First-principles data

Within r²SCAN ΔSCF on r²SCAN+rVV10 geometries, a C atom (bonded to 3 C and Ru; one of 2 alike) of intact adsorbed tricarbonyl(2,3-dimethylbutadiene)ruthenium on clean TiN(100) (surface coverage 0.86 nm⁻²) (remark: not checked against measurements) is found to have an initial-state part of the C 1s shift (relative to C bonded to 3 C and Ru in gaseous Ru(dmbd)(CO)3, after adding the adsorbate-free surface's work function) of -0.90 eV.
Within r²SCAN ΔSCF on r²SCAN+rVV10 geometries, a C atom (bonded to H, 2 C and Hf; one of 10 alike) of intact adsorbed HfCp2Me2 on Ru(0001) surface with a 1/4 ML p(2×2) oxygen adlayer in hcp hollow sites (surface coverage 0.99 nm⁻²) (remark: not checked against measurements; at best metastable, as a reacted form is lower) is found to have an initial-state part of the C 1s shift (relative to C bonded to H, 2 C and Hf in gaseous HfCp2Me2, after adding the adsorbate-free surface's work function) of 1.66 eV.